Calculated properties

Calculations on a freestanding 1.24 nm thick membrane with (111) surface orientation, made of Cu (copper) (No. 225) (6 layers of atoms, upper face decorated with ordered fluorine adatoms at an areal density of 9 nm⁻²) with RPBE on rescaled r2SCAN geometries yield a DOS(E_F) normalised by the number of atoms in the conductor of 0.326 states/(eV atom).

With PBEsol on rescaled r2SCAN geometries, we obtain for a free-standing 0.72 nm thick (100) film of NiAl (Pm-3m) (5 atomic layers, both faces Al-terminated) (remark: a slightly lower magnetic state may exist) a DOS at E_F of 0.630 states/(eV atom).

Calculations on a freestanding 2.41 nm thick membrane with (100) surface orientation, made of CoSi (cobalt monosilicide) (No. 198) (44 atomic layers thick, both Co/Si surface layers 0.87 Å above the subsurface Co/Si layer as cut) with DFT (r2SCAN) (remark: magnetic here, unlike the bulk, perhaps spuriously; functionals differ widely on its moments) yield a DOS at E_F of 0.209 states/(eV atom).

With r2SCAN on PBEsol geometries, we obtain for a random distribution of tungsten vacancies in WC (tungsten carbide) (No. 187) (concentration 6% on the tungsten sublattice, 2.9 per 100 sites overall) a DOS at E_F of 0.22 states/(eV atom).

With DFT-PBEsol, we obtain for randomly distributed O interstitials in Ru (ruthenium metal) (No. 194) (concentration of 3.1 per 100 host sites) a DOS at E_F of 0.81 states/(eV atom).

With r2SCAN on PBEsol geometries, we obtain for randomly placed interstitial N atoms in Mo (Im-3m) (6.0 per 100 lattice sites) a DOS at E_F of 0.63 states/(eV atom).

With LDA on PBEsol geometries, we obtain for a random distribution of aluminum vacancies in Al3Ti (titanium trialuminide) (No. 139) (tetragonal D022, Al-site defect fraction 4%, equivalent to 3.1 in every 100 lattice sites) a DOS at E_F of 0.55 states/(eV atom).

Calculations on a freestanding NW (wire axis ∥ [111], D = 0.98 nm) of Ta (tantalum metal) (No. 229) (12 atoms in one repeat length) with RPBE on rescaled r2SCAN geometries (remark: functionals differ widely on its moments) yield a DOS at E_F of 1.28 states/(eV atom).

With DFT-PBEsol, we obtain for disorder due to antisite defects in TiSi2 (titanium disilicide) (No. 63) (long-range order parameter S = 0.75, with 1 fully ordered and 0 fully disordered) a DOS at E_F of 0.42 states/(eV atom) and a total energy per atom referenced to the perfect lattice of 0.221 eV per atom.

With LDA on PBEsol geometries, we obtain for randomly distributed Al_Hf substitutional defects in HfN (hafnium mononitride) (No. 225) (concentration 12% on the hafnium sublattice, 5.8 per 100 sites overall) a DOS at E_F of 0.28 states/(eV atom).

With LDA on PBEsol geometries, we obtain for randomly distributed Cl_C substitutional defects in TiC (titanium monocarbide) (No. 225) (concentration 24% on the carbon sublattice, 12.0 per 100 sites overall) a DOS at E_F of 0.39 states/(eV atom).

With PBEsol on rescaled r2SCAN geometries, we obtain for a free-standing 2.87 nm thick (100) film of NiSi2 (Fm-3m) (21 atomic layers, both faces Si-terminated) a DOS at E_F of 0.301 states/(eV atom).

Calculations on randomly distributed S_N substitutional defects in Ta2N (ditantalum nitride) (No. 164) (concentration 36% on the nitrogen sublattice, 12.1 per 100 sites overall) with DFT-PBEsol yield a DOS at E_F of 0.50 states/(eV atom).

Calculations on randomly distributed H interstitials in Ir (iridium) (No. 225) (concentration of 2.9 per 100 host sites) with r2SCAN on PBEsol geometries yield a DOS at E_F of 0.83 states/(eV atom).

Calculations on a freestanding 0.67 nm thick membrane with (110) surface orientation, made of Rh (metallic rhodium) (No. 225) (5 layers of atoms, upper face decorated with ordered oxygen adatoms at an areal density of 9.8 nm⁻²) with RPBE on rescaled r2SCAN geometries (remark: functionals differ widely on its moments) yield a DOS(E_F) normalised by the number of atoms in the conductor of 2.00 states/(eV atom).

With PBEsol + non-self-consistent spin-orbit coupling on rescaled r2SCAN geometries, we obtain for a freestanding NW (wire axis ∥ [100], D = 0.81 nm) of RuSi (ruthenium monosilicide) (No. 221) (12 atoms/cell, cell formula Ru6Si6) (remark: functionals differ widely on its moments; its moments gain little, and may vanish with more k-points) a DOS at E_F of 0.857 states/(eV atom).

Calculations on randomly placed O atoms on N sites in TiN (Fm-3m) (2.9 per 100 lattice sites, or 6% of the N sites) with r2SCAN on PBEsol geometries yield a DOS at E_F of 0.38 states/(eV atom).

With RPBE on rescaled r2SCAN geometries, we obtain for a freestanding 0.78 nm thick membrane with (001) surface orientation, made of MoSi2 (molybdenum disilicide) (No. 139) (6-atomic-layer slab, Si-terminated on both sides, unrelaxed spacing of 1.29 Å to the subsurface Mo layer) a DOS at E_F of 0.371 states/(eV atom).

With RPBE on rescaled r2SCAN geometries, we obtain for a freestanding 0.78 nm thick membrane with (111) surface orientation, made of RuAl (ruthenium aluminide) (No. 221) (9-atomic-layer slab, Al termination on both surfaces, ordered N overlayer adsorbed on the upper one at a coverage of 6.5 atoms/nm²) a DOS(E_F) normalised by the number of atoms in the conductor of 0.519 states/(eV atom).

Calculations on a random distribution of tantalum vacancies in TaN (tantalum mononitride) (No. 225) (concentration 6% on the tantalum sublattice, 2.9 per 100 sites overall) with r2SCAN on PBEsol geometries (remark: the perfect host distorts too) yield a DOS at E_F of 0.30 states/(eV atom).

Calculations on Al3Lu in the amorphous state (rapidly cooled from the liquid state) with DFT-PBEsol (remark: a learned potential made the glass) yield a DOS at E_F of 0.48 states/(eV atom) and an energy above the Pm-3m crystal of 0.197 eV/atom.

With LDA on PBEsol geometries, we obtain for randomly distributed Cl_C substitutional defects in TaC (tantalum monocarbide) (No. 225) (concentration 6% on the carbon sublattice, 2.9 per 100 sites overall) a DOS at E_F of 0.34 states/(eV atom).

Calculations on a free-standing 0.93 nm diameter [111] nanowire of Pt (Fm-3m) (31 atoms per repeat) with PBEsol + non-self-consistent spin-orbit coupling yield a DOS at E_F of 1.95 states/(eV atom).

Calculations on a free-standing 1.74 nm thick (112) film of TaP (I41md) (16 atomic layers, unlike faces with the top one Ta-terminated) with PBEsol on rescaled r2SCAN geometries (remark: functionals differ widely on its moments) yield a DOS at E_F of 0.361 states/(eV atom).